DFT results

At the r²SCAN+U level, V<sub>3</sub>Zn<sub>2</sub>O<sub>8</sub> [P6<sub>3</sub>mc] shows an enthalpy of formation of -2.21 eV per atom.